Calculated properties

* amorphous HfO2 with 6.7 OH per nm², reaction C6H5FN* + H* → FC6H4NH2 at a full inhibitor layer of FC6H4NH2 (bound by FC6H4NH2 + OH* → C6H5NF* + H2O; 3.3 per nm²), 1.19 nm² cell: transition-state theory on r²SCAN+rVV10 (remark: this method missed its lab check on layers' densities and losses; one patch of a glass that a learned potential made; with estimated vibrations) common logarithm of the net per-site reaction rate in s⁻¹ at 150 °C, competition from other reactions ignored -0.4, common logarithm of the net per-site reaction rate in s⁻¹ at 250 °C, competition from other reactions ignored 2.9, common logarithm of the net per-site reaction rate in s⁻¹ at 350 °C, competition from other reactions ignored 4.7, common logarithm of the net per-site reaction rate in s⁻¹ at 450 °C, competition from other reactions ignored 5.9